1. substitutional Sn at a top-layer Al site of the Al-terminated NiAl(100) surface: rev-vdW-DF2 height of Sn relative to the top atomic plane of the clean surface 0.70 Å, Sn off-centering distance 0.70 Å, d_min(Sn–Ni) 2.87 Å, d_min(Sn–Al) 2.99 Å, Bader effective charge of Sn -0.01 e, Δr_max (host atoms) 0.04 Å
2. interstitial Pt in amorphous HfO2, net charge 0, mean of per-cell minimum-energy sites: r²SCAN (remark: not checked against measurements; a learned potential made the glass; the glass settled further in some cells) heat of solution relative to bulk Pt 2.09 eV, solution energy with a gas-phase Pt atom as reference -3.58 eV